Relaxed structures from a DFT study of atomic Cu adsorbed on Al-terminated θ-CuAl2(001) precovered with 5.5 Cu per nm²

They can include metastable forms and reference structures, such as a clean host or a free molecule. Learned potentials proposed many of the starting structures, and made any amorphous part.

A slab (64 Al and 33 Cu atoms), relaxed in rev-vdW-DF2 with the first 48 atoms held:
97
Lattice="12.0884 0 0 0 12.0884 0 0 0 22.5" pbc="T T F"
Al 3.979 0.957 6
Al 10.023 0.957 6
Al 0.957 2.065 6
Al 7.001 2.065 6
Al 5.088 3.979 6
Al 11.132 3.979 6
Al 2.065 5.088 6
Al 8.11 5.088 6
Al 3.979 7.001 6
Al 10.023 7.001 6
Al 0.957 8.11 6
Al 7.001 8.11 6
Al 5.088 10.023 6
Al 11.132 10.023 6
Al 2.065 11.132 6
Al 8.11 11.132 6
Cu 0 0 7.218
Cu 6.044 0 7.218
Cu 3.022 3.022 7.218
Cu 9.066 3.022 7.218
Cu 0 6.044 7.218
Cu 6.044 6.044 7.218
Cu 3.022 9.066 7.218
Cu 9.066 9.066 7.218
Al 2.065 0.957 8.435
Al 8.11 0.957 8.435
Al 5.088 2.065 8.435
Al 11.132 2.065 8.435
Al 0.957 3.979 8.435
Al 7.001 3.979 8.435
Al 3.979 5.088 8.435
Al 10.023 5.088 8.435
Al 2.065 7.001 8.435
Al 8.11 7.001 8.435
Al 5.088 8.11 8.435
Al 11.132 8.11 8.435
Al 0.957 10.023 8.435
Al 7.001 10.023 8.435
Al 3.979 11.132 8.435
Al 10.023 11.132 8.435
Cu 0 0 9.653
Cu 6.044 0 9.653
Cu 3.022 3.022 9.653
Cu 9.066 3.022 9.653
Cu 0 6.044 9.653
Cu 6.044 6.044 9.653
Cu 3.022 9.066 9.653
Cu 9.066 9.066 9.653
Al 8.124 11.149 10.617
Al 5.114 3.996 10.743
Al 11.1 4.016 10.715
Al 2.186 11.183 10.656
Al 4.132 1.022 10.849
Al 8.152 5.148 10.751
Al 3.943 6.945 10.829
Al 7.006 8.148 10.812
Al 11.176 9.96 10.757
Al 10.082 0.99 10.898
Al 7.112 2.025 10.902
Al 0.905 2.119 10.85
Al 2.029 5.053 10.874
Al 10.093 7.071 10.88
Al 1.051 7.912 10.927
Al 5.09 10.071 10.886
Cu 2.982 3.044 12.035
Cu 0.054 0.002 12.056
Cu 5.99 6.071 12.144
Cu 3.094 8.972 12.129
Cu 6.161 0.047 12.241
Cu 9.168 2.973 12.222
Cu 9.178 9.183 12.156
Cu 0.039 5.89 12.299
Cu 5.408 2.485 12.726
Al 0.902 9.892 12.726
Al 2.375 0.657 12.82
Cu 9.646 5.426 12.819
Cu 8.786 11.839 12.793
Al 7.072 9.974 13.149
Al 7.971 7.191 13.248
Al 5.126 8.089 13.211
Al 11.315 3.599 13.344
Al 7.29 4.255 13.277
Al 4.412 4.693 13.468
Al 10.743 7.654 13.604
Al 4.452 10.751 13.571
Cu 10.614 1.193 13.664
Al 1.747 4.549 13.765
Al 1.605 7.345 13.834
Al 7.7 1.613 13.914
Al 10.523 10.579 13.886
Cu 3.271 2.559 14.403
Cu 0.614 11.608 14.512
Cu 2.496 9.685 14.563
Al 5.259 1.029 14.745
Al 0.864 1.945 14.726
Cu 0.126 9.095 14.899
Cu 2.999 0.071 15.065

A slab (64 Al and 33 Cu atoms), relaxed in rev-vdW-DF2 with the first 48 atoms held:
97
Lattice="12.0884 0 0 0 12.0884 0 0 0 22.5" pbc="T T F"
Al 3.979 0.957 6
Al 10.023 0.957 6
Al 0.957 2.065 6
Al 7.001 2.065 6
Al 5.088 3.979 6
Al 11.132 3.979 6
Al 2.065 5.088 6
Al 8.11 5.088 6
Al 3.979 7.001 6
Al 10.023 7.001 6
Al 0.957 8.11 6
Al 7.001 8.11 6
Al 5.088 10.023 6
Al 11.132 10.023 6
Al 2.065 11.132 6
Al 8.11 11.132 6
Cu 0 0 7.218
Cu 6.044 0 7.218
Cu 3.022 3.022 7.218
Cu 9.066 3.022 7.218
Cu 0 6.044 7.218
Cu 6.044 6.044 7.218
Cu 3.022 9.066 7.218
Cu 9.066 9.066 7.218
Al 2.065 0.957 8.435
Al 8.11 0.957 8.435
Al 5.088 2.065 8.435
Al 11.132 2.065 8.435
Al 0.957 3.979 8.435
Al 7.001 3.979 8.435
Al 3.979 5.088 8.435
Al 10.023 5.088 8.435
Al 2.065 7.001 8.435
Al 8.11 7.001 8.435
Al 5.088 8.11 8.435
Al 11.132 8.11 8.435
Al 0.957 10.023 8.435
Al 7.001 10.023 8.435
Al 3.979 11.132 8.435
Al 10.023 11.132 8.435
Cu 0 0 9.653
Cu 6.044 0 9.653
Cu 3.022 3.022 9.653
Cu 9.066 3.022 9.653
Cu 0 6.044 9.653
Cu 6.044 6.044 9.653
Cu 3.022 9.066 9.653
Cu 9.066 9.066 9.653
Al 8.107 11.124 10.625
Al 0.93 2.089 10.689
Al 6.98 2.086 10.717
Al 10.05 7.05 10.732
Al 4.069 0.987 10.825
Al 11.123 3.993 10.791
Al 4.962 4.053 10.816
Al 8.107 5.14 10.83
Al 1 8.096 10.818
Al 6.987 8.11 10.795
Al 5.084 10.052 10.844
Al 11.132 10.061 10.836
Al 2.094 11.102 10.766
Al 10.007 0.975 10.904
Al 2.051 5.121 10.869
Al 3.991 7.006 10.898
Cu 0.055 0.062 12.069
Cu 2.895 3.065 12.103
Cu 8.99 3.088 12.092
Cu 3.076 9.097 12.085
Cu 6.154 0.036 12.189
Cu 5.992 5.935 12.211
Cu 0.008 6.083 12.211
Cu 9.118 9.091 12.232
Al 2.368 0.664 12.808
Cu 6.353 3.374 12.765
Cu 8.725 11.65 12.859
Cu 9.754 6.523 13.117
Al 11.368 8.426 13.063
Al 6.935 9.936 13.085
Al 0.427 2.458 13.419
Cu 10.303 1.37 13.499
Al 10.718 4.293 13.503
Al 1.712 7.508 13.502
Al 7.565 7.456 13.487
Al 4.923 7.837 13.518
Al 4.439 10.752 13.519
Al 7.713 1.582 13.662
Al 1.69 4.785 13.746
Al 8.018 4.835 13.687
Al 4.825 1.511 13.845
Al 4.399 4.377 13.835
Al 1.325 10.245 13.804
Al 10.765 10.928 13.893
Cu 2.646 2.443 14.539
Cu 0.532 0.348 14.573
Cu 3.388 6.385 14.781
Cu 3.208 9.012 14.778
Cu 2.952 11.932 14.993

A slab (64 Al and 33 Cu atoms), relaxed in rev-vdW-DF2 with the first 48 atoms held:
97
Lattice="12.0884 0 0 0 12.0884 0 0 0 22.5" pbc="T T F"
Al 3.979 0.957 6
Al 10.023 0.957 6
Al 0.957 2.065 6
Al 7.001 2.065 6
Al 5.088 3.979 6
Al 11.132 3.979 6
Al 2.065 5.088 6
Al 8.11 5.088 6
Al 3.979 7.001 6
Al 10.023 7.001 6
Al 0.957 8.11 6
Al 7.001 8.11 6
Al 5.088 10.023 6
Al 11.132 10.023 6
Al 2.065 11.132 6
Al 8.11 11.132 6
Cu 0 0 7.218
Cu 6.044 0 7.218
Cu 3.022 3.022 7.218
Cu 9.066 3.022 7.218
Cu 0 6.044 7.218
Cu 6.044 6.044 7.218
Cu 3.022 9.066 7.218
Cu 9.066 9.066 7.218
Al 2.065 0.957 8.435
Al 8.11 0.957 8.435
Al 5.088 2.065 8.435
Al 11.132 2.065 8.435
Al 0.957 3.979 8.435
Al 7.001 3.979 8.435
Al 3.979 5.088 8.435
Al 10.023 5.088 8.435
Al 2.065 7.001 8.435
Al 8.11 7.001 8.435
Al 5.088 8.11 8.435
Al 11.132 8.11 8.435
Al 0.957 10.023 8.435
Al 7.001 10.023 8.435
Al 3.979 11.132 8.435
Al 10.023 11.132 8.435
Cu 0 0 9.653
Cu 6.044 0 9.653
Cu 3.022 3.022 9.653
Cu 9.066 3.022 9.653
Cu 0 6.044 9.653
Cu 6.044 6.044 9.653
Cu 3.022 9.066 9.653
Cu 9.066 9.066 9.653
Al 0.907 2.079 10.698
Al 7.01 2.078 10.671
Al 8.116 5.119 10.745
Al 4.012 0.98 10.78
Al 5.048 3.983 10.821
Al 11.131 3.995 10.81
Al 2.068 5.147 10.804
Al 10.071 7.04 10.81
Al 6.947 8.116 10.803
Al 11.088 10.043 10.755
Al 2.059 11.067 10.828
Al 8.093 11.137 10.755
Al 10.065 1.016 10.896
Al 4.037 7.042 10.871
Al 0.976 8.135 10.878
Al 5.083 10.075 10.864
Cu 2.925 3.117 12.047
Cu 6.067 0.113 12.11
Cu 9.005 3.128 12.12
Cu 8.954 8.98 12.119
Cu 3.126 9.079 12.114
Cu 6.028 5.959 12.177
Cu 0.032 11.962 12.177
Cu 0.053 6.123 12.255
Cu 9.627 11.327 12.736
Al 2.313 0.794 12.794
Cu 6.54 3.167 12.828
Al 8.053 1.127 13.241
Al 0.543 2.905 13.323
Cu 9.8 6.859 13.294
Al 11.159 9.082 13.317
Cu 10.552 1.565 13.467
Al 10.602 4.502 13.467
Al 8.004 5.049 13.514
Al 7.348 10.435 13.488
Al 4.526 10.873 13.508
Al 7.375 7.649 13.569
Al 1.518 7.752 13.608
Al 4.597 4.345 13.717
Al 2.039 5.1 13.731
Al 4.375 7.14 13.724
Al 4.83 1.584 13.787
Al 1.371 10.523 14.054
Cu 2.709 2.698 14.499
Cu 0.726 0.858 14.675
Cu 5.707 9.023 14.658
Cu 3.27 9.149 14.661
Al 10.949 11.459 14.769
Cu 3.096 0.126 14.974

A slab (64 Al and 33 Cu atoms), relaxed in rev-vdW-DF2 with the first 48 atoms held:
97
Lattice="12.0884 0 0 0 12.0884 0 0 0 22.5" pbc="T T F"
Al 3.979 0.957 6
Al 10.023 0.957 6
Al 0.957 2.065 6
Al 7.001 2.065 6
Al 5.088 3.979 6
Al 11.132 3.979 6
Al 2.065 5.088 6
Al 8.11 5.088 6
Al 3.979 7.001 6
Al 10.023 7.001 6
Al 0.957 8.11 6
Al 7.001 8.11 6
Al 5.088 10.023 6
Al 11.132 10.023 6
Al 2.065 11.132 6
Al 8.11 11.132 6
Cu 0 0 7.218
Cu 6.044 0 7.218
Cu 3.022 3.022 7.218
Cu 9.066 3.022 7.218
Cu 0 6.044 7.218
Cu 6.044 6.044 7.218
Cu 3.022 9.066 7.218
Cu 9.066 9.066 7.218
Al 2.065 0.957 8.435
Al 8.11 0.957 8.435
Al 5.088 2.065 8.435
Al 11.132 2.065 8.435
Al 0.957 3.979 8.435
Al 7.001 3.979 8.435
Al 3.979 5.088 8.435
Al 10.023 5.088 8.435
Al 2.065 7.001 8.435
Al 8.11 7.001 8.435
Al 5.088 8.11 8.435
Al 11.132 8.11 8.435
Al 0.957 10.023 8.435
Al 7.001 10.023 8.435
Al 3.979 11.132 8.435
Al 10.023 11.132 8.435
Cu 0 0 9.653
Cu 6.044 0 9.653
Cu 3.022 3.022 9.653
Cu 9.066 3.022 9.653
Cu 0 6.044 9.653
Cu 6.044 6.044 9.653
Cu 3.022 9.066 9.653
Cu 9.066 9.066 9.653
Al 0.963 2.134 10.634
Al 5.082 3.979 10.681
Al 10.059 7.038 10.696
Al 2.112 11.108 10.744
Al 8.087 11.085 10.697
Al 9.999 0.893 10.778
Al 8.147 5.11 10.788
Al 3.904 6.985 10.828
Al 6.966 8.137 10.818
Al 11.127 9.97 10.809
Al 4.05 0.996 10.856
Al 7.058 2.064 10.927
Al 11.125 4.03 10.875
Al 1.963 5.029 10.934
Al 0.992 8.053 10.89
Al 5.066 10.058 10.86
Cu 0.03 11.951 11.991
Cu 3.004 9.128 12.077
Cu 6.034 0.105 12.201
Cu 9.177 2.928 12.153
Cu 3.102 3.041 12.203
Cu 5.967 6.042 12.166
Cu 9.071 9.027 12.21
Cu 12.005 6.055 12.287
Cu 8.494 0.195 12.767
Al 2.127 0.763 12.774
Al 11.589 2.154 12.794
Cu 5.633 3.542 13.015
Cu 9.535 6.427 12.982
Al 3.776 5.29 13.112
Al 11.282 8.323 13.136
Al 7.041 10.136 13.167
Al 7.772 4.722 13.495
Al 4.814 7.988 13.479
Al 4.395 10.843 13.491
Al 1.869 7.314 13.559
Al 7.466 7.546 13.571
Al 10.422 11.002 13.611
Al 1.272 4.474 13.764
Al 1.029 10.249 13.768
Al 4.523 1.479 13.919
Al 7.353 2.005 13.901
Al 10.496 4.395 13.94
Cu 9.858 1.503 14.38
Cu 0.209 0.432 14.499
Cu 2.204 2.289 14.611
Cu 3.027 9.239 14.656
Cu 2.687 11.844 14.911
Cu 11.958 2.847 15.065

A slab (64 Al and 32 Cu atoms), relaxed in rev-vdW-DF2 with the first 48 atoms held:
96
Lattice="12.0884 0 0 0 12.0884 0 0 0 22.5" pbc="T T F"
Al 3.979 0.957 6
Al 10.023 0.957 6
Al 0.957 2.065 6
Al 7.001 2.065 6
Al 5.088 3.979 6
Al 11.132 3.979 6
Al 2.065 5.088 6
Al 8.11 5.088 6
Al 3.979 7.001 6
Al 10.023 7.001 6
Al 0.957 8.11 6
Al 7.001 8.11 6
Al 5.088 10.023 6
Al 11.132 10.023 6
Al 2.065 11.132 6
Al 8.11 11.132 6
Cu 0 0 7.218
Cu 6.044 0 7.218
Cu 3.022 3.022 7.218
Cu 9.066 3.022 7.218
Cu 0 6.044 7.218
Cu 6.044 6.044 7.218
Cu 3.022 9.066 7.218
Cu 9.066 9.066 7.218
Al 2.065 0.957 8.435
Al 8.11 0.957 8.435
Al 5.088 2.065 8.435
Al 11.132 2.065 8.435
Al 0.957 3.979 8.435
Al 7.001 3.979 8.435
Al 3.979 5.088 8.435
Al 10.023 5.088 8.435
Al 2.065 7.001 8.435
Al 8.11 7.001 8.435
Al 5.088 8.11 8.435
Al 11.132 8.11 8.435
Al 0.957 10.023 8.435
Al 7.001 10.023 8.435
Al 3.979 11.132 8.435
Al 10.023 11.132 8.435
Cu 0 0 9.653
Cu 6.044 0 9.653
Cu 3.022 3.022 9.653
Cu 9.066 3.022 9.653
Cu 0 6.044 9.653
Cu 6.044 6.044 9.653
Cu 3.022 9.066 9.653
Cu 9.066 9.066 9.653
Al 0.91 2.08 10.711
Al 6.991 2.081 10.687
Al 8.108 11.142 10.713
Al 4.024 0.974 10.774
Al 5.027 3.986 10.823
Al 11.127 4.008 10.797
Al 2.044 5.136 10.824
Al 8.095 5.115 10.777
Al 10.051 7.023 10.784
Al 6.976 8.104 10.778
Al 5.091 10.043 10.834
Al 11.091 10.075 10.801
Al 2.053 11.061 10.818
Al 10.062 1.034 10.868
Al 4.012 7.017 10.862
Al 0.992 8.149 10.874
Cu 6.067 0.012 12.103
Cu 2.875 3.1 12.05
Cu 9.014 3.119 12.124
Cu 9.035 8.983 12.133
Cu 3.158 9.075 12.117
Cu 5.994 5.943 12.218
Cu 0.024 12.082 12.155
Cu 0.032 6.207 12.275
Cu 9.57 11.411 12.687
Al 2.392 0.73 12.796
Cu 6.517 3.263 12.817
Al 11.327 8.744 13.173
Al 7.954 1.185 13.267
Cu 9.754 6.77 13.262
Al 0.518 2.666 13.447
Cu 10.479 1.496 13.506
Al 10.689 4.442 13.46
Al 7.366 7.683 13.515
Al 7.448 10.393 13.457
Al 8.033 5.032 13.562
Al 4.793 10.585 13.598
Al 4.5 4.355 13.699
Al 1.875 4.916 13.723
Al 4.557 7.384 13.677
Al 1.726 7.595 13.651
Al 4.895 1.519 13.767
Al 1.402 10.372 13.785
Cu 2.758 2.547 14.505
Al 11.02 11.21 14.602
Cu 0.82 0.6 14.689
Cu 3.264 9.178 14.75
Cu 3.208 11.904 14.89
